Simulation summary

regular Si-N bond near the interface of nitrided SiO2 on 4H-SiC(11-20), 0.8 Å into the 4H-SiC from interface 1, total charge 0, reaction: among the atoms of Si-N + HF, a step that breaks F-H and forms Si-F and N-H; RPBE (remark: one path at one site in one model; a more direct path may be much lower; not checked against measurements); activation energy of the forward reaction 1.63 eV; backward barrier 0.96 eV
regular network O atom close to the interface of amorphous HfO₂ on amorphous In₃GaZn₂O₈, 0.4 Å into the amorphous HfO2 from interface 1, total charge +1, reaction: O-H → H on another O, sought towards the channel's middle; HSE (remark: one path at one site in one model; the start is hardly a minimum; not checked against measurements); activation energy of the forward reaction 0.00 eV; reaction energy (negative = exothermic) -0.36 eV
a regular Ga-O bond near the interface of amorphous HfO2 on amorphous InGa3Zn2O8, 2.2 Å into the amorphous InGa3Zn2O8 from interface 1, total charge 0, reaction: Ga-O + NH3 → Ga-NH2 + H-O; HSE (remark: one path at one site in one model; an end point may not be fully relaxed; more than one step, with one saddle converged; not checked against measurements); activation energy of the forward reaction 1.11 eV
near-interface Si dangling bond with three N back-bonds at Si₃N₄ on both polar faces of Al₀.₂₅Ga₀.₇₅N, 1.0 Å into the amorphous Si3N4 from interface 2, the N face, (000-1), of Al0.25Ga0.75N against Si3N4, total charge 0, reaction: Si• + H2 → Si-H + H; r2SCAN+rVV10 (remark: one path at one site in one model; not checked against measurements); activation energy of the forward reaction 0.57 eV